DFT results

Crystal & Symmetry & Case & Method & Remark & Result \\
\hline
reaction Ta((CH3)3CN)(N(CH3)2)2* → Ta(N(CH3)2)2* + (CH3)3CN* on Al-terminated Al3Ta(110) & - & - & rev-vdW-DF2 & this method puts whole depositions too far uphill & reaction energy (each species adsorbed separately) 0.35 eV \\
Al & No. 225 & O–O interstitial–interstitial complex, 108-site supercell, 2.34 Å apart, sharing 2 host neighbours, each O beside 4 Al & r2SCAN meta-GGA & - & change in the relaxation volume on pairing 0.8 Å³; largest displacement of a host atom 0.19 Å; Bader charge of O -1.83 e; shortest O-Al distance 1.83 Å \\
amorphous Al2O3 slab carrying 7.2 F atoms per nm² of surface & - & etch step *AlF2 + HCl(g) → *AlF2-Cl + H (on 1 O) (HCl splitting its H-Cl bond), at a site with one Al that starts bonded to F at 1.65, F at 1.72, O at 1.79 and O at 1.82 Å, 1.11 nm² cell & transition-state theory on r2SCAN+rVV10 & not checked against measurements; one patch of a glass that a learned potential made; one site of one small amorphous model; the surface is metastable, as it has a lower form & log10 of the rate of crossing the barrier in s⁻¹ (from the gas at 1 Torr, per free site, 250 °C) 0.7; log10 of the rate of crossing the barrier in s⁻¹ (from the gas at 1 Torr, per free site, 600 °C) 1.4; log10 of the rate constant of crossing the barrier in s⁻¹ (from the adsorbed state, 25 °C) -1.5; log10 of the rate constant of crossing the barrier in s⁻¹ (from the adsorbed state, 250 °C) 4.5; log10 of the rate constant of crossing the barrier in s⁻¹ (from the adsorbed state, 600 °C) 7.7 \\
β-phase Si3N4(0001) covered by 6.0 OH and 6.0 NH per nm² & - & reaction O-H* + Ru(tmm)(CO)3 → O-Ru(CO)3(tmm·H)* (Ru(tmm)(CO)3 = tricarbonyl(trimethylenemethane)ruthenium), 1.50 nm² cell, gas at 10 Pa & transition-state theory on rev-vdW-DF2//r2SCAN+rVV10 & this method missed its lab check on sticking probabilities; a lower path may exist; the product can fall back, so it assumes a further step that takes 1 s; the slab has a lower form & log10 of the net rate per site in s⁻¹, ignoring competing reactions (150 °C) -10.9; log10 of the net rate per site in s⁻¹, ignoring competing reactions (250 °C) -11.2; log10 of the net rate per site in s⁻¹, ignoring competing reactions (350 °C) -11.7; log10 of the net rate per site in s⁻¹, ignoring competing reactions (450 °C) -12.0 \\
am-Ga2O3 & - & O atom (of a hydroxyl; neighbours Ga at 1.86 Å (which has 5 O), Ga at 1.95 Å (5 O); H at 0.970 Å; 0.97 Å from the defect) at interstitial H (charge +1; as a hydroxyl; nearest metals Ga at 2.3 Å, Ga at 2.3 Å, Ga at 2.8 Å, Ga at 2.8 Å and Ga at 3.2 Å), 1 eV broadening, energy scale calibrated to ZnO's measured peak & LAK with a full core hole on r2SCAN geometries & such values missed their lab check; a learned potential made the glass & onset of the O K-edge absorption (where the cross-section reaches 0.25 Mb) 534.42 eV; centroid of the O K-edge absorption (over 528 to 548 eV) 539.68 eV; peak energy of the O K-edge absorption (1st of 2 peaks) 536.0 eV; peak energy of the O K-edge absorption (2nd of 2 peaks) 538.5 eV \\
gas-phase dissociative electron attachment e⁻ + NsBu2 → CH3CH2CH(CH3)N + CH3CHCH2CH3⁻ & - & parent molecule: di-sec-butylaminyl radical & r2SCAN-D4//ωB97X-D3(BJ) & not checked against measurements & thermochemical threshold energy at 0 K 3.23 eV \\
monoclinic HfO2 & P21/c & W on Hf's site, net spin 2 μB at charge -2 and 1 μB at charge -3, in a metastable form at charge -3 & r2SCAN meta-GGA & one charge is never the lowest (negative U); the same atoms are lower as another defect; one charge would lose its carrier to a band; the carrier changes its orbital on the way; one vibration describes it poorly; such barriers missed their lab check, and real ones can be far lower & classical capture barrier from the configuration-coordinate curves (electron capture at charge -2) 0.62 eV \\
silicon-rich hydrogenated amorphous silicon nitride (SiN:H) with 13% H (modelled as Si52N56H16) & - & reaction Si-N + NH3 → Si-NH2 + H-N of one molecule with one Si-N bond, at the bond with the lowest transition state found & r2SCAN+rVV10 & barely checked against measurements; the glass is a bond-switching model; probably about 0.2 eV too low, to judge by coupled cluster on molecules & activation barrier (from the molecule's lowest state beside the bond) 0.96 eV \\